DFT results

baddeleyite-type HfO₂, S(O)-W(Hf) pair, charge -1, spin 3/2, on the O site with 3 Hf at a mean 2.08 Å, about C1 symmetry, nucleus: W with 5 O at 2.02 to 2.20 Å and 1 S at 2.29 Å, part of the defect and with the most spin by DFT-HSE06 (remark: transition-metal guests' couplings missed their lab check; the orbital term is left out, and may be large; the isotropic part lacks core polarization; in a test radical the isotropic part was over 25% off the all-electron value) => ¹⁸³W anisotropic HFCC (A∥ − A_iso)/2 1.52 MHz
ordered Hf₀.₅Zr₀.₅O₂ [Pc, No. 7], W(Hf)-V(O) pair, polar orthorhombic phase, Hf and Zr in alternate (001) planes, charge +1, spin 1/2, on the O site with 2 Hf and 2 Zr at a mean 2.19 Å, about C1 symmetry, nucleus: W with 6 O at 1.94 to 2.16 Å, part of the defect and with the most spin by r²SCAN on HSE06 geometries (remark: transition-metal guests' couplings missed their lab check; the orbital term is left out, and may be large; the isotropic part lacks core polarization; in a test radical the isotropic part was over 25% off the all-electron value) => ¹⁸³W anisotropic HFCC (A∥ − A_iso)/2 -27.2 MHz